DFT results

reaction CO2* → CO* + O* on Rh(111) precovered with 9.9 CO per nm², in-plane cell area 1.01 nm² / optB88-vdW//rev-vdW-DF2 (remark: the same calculation in rev-vdW-DF2 missed its lab check on clean surfaces' barriers; the barrier may be too high, as the path starts above the reactants' lowest state) / energy barrier for the surface reaction from the adsorbed initial state: 1.41 eV / activation barrier for the back reaction starting from separately adsorbed products: 1.11 eV / transition-state level on the energy profile, with the gas-phase reactant as zero: 1.06 eV / ΔETS relative to the clean surface (gas-phase reference for both): 0.76 eV
a-InGaZnO4 (low density, 5.53 g/cc), Ga atom (bonded to 4 O; to 5 O without the defect; 2.46 Å from the defect) at an O vacancy (charge +2; the missing O was bonded to 1 In, 2 Ga and 1 Zn; nearest metals In at 2.4 Å, Ga at 2.5 Å, Zn at 2.5 Å, Ga at 2.7 Å and Ga at 3.3 Å) / DFT-r2SCAN (remark: such values missed their lab check; a learned potential made the glass) / ⁷¹Ga NMR quadrupolar coupling parameter C_Q: 9.5 MHz / asymmetry ηQ of the quadrupole coupling tensor: 0.80
non-crystalline In-Zn oxide of metal composition In:Zn = 5:1, In atom (bonded to 6 O; 3.99 Å from the defect) at an O vacancy (charge 0; the missing O was bonded to 4 In; nearest metals In at 2.0 Å, In at 2.1 Å, In at 2.3 Å, In at 2.4 Å and In at 3.5 Å) / HSE06 on r²SCAN geometries (remark: such values missed their lab check, which had only other elements; a learned potential made the glass; it may ionize in a larger cell) / ¹¹⁵In quadrupolar coupling constant C_Q: -149 MHz
zircon-type HfSiO4, V_Si center, charge 0, spin 1, about C1 symmetry, nucleus: Hf with 8 O at 2.01 to 2.39 Å, 3.32 Å from the atom with the most spin / PBEsol on HSE06 geometries (remark: a lower, rearranged state exists; the state is in doubt) / Voronoi atomic spin population ρ: 0.012 electrons